Simulation summary

We ran rev-vdW-DF2 on adsorbed CH3CH on θ-CuAl2(101) with mixed Al/Cu termination and found that its shortest C–Al bond length between adsorbate and surface is 2.04 angstrom, its shortest C–Cu bond length between adsorbate and surface is 2.08 angstrom, its longest C-H bond length in the adsorbate is 1.12 angstrom and its r(C–C) within the adsorbate is 1.53 angstrom.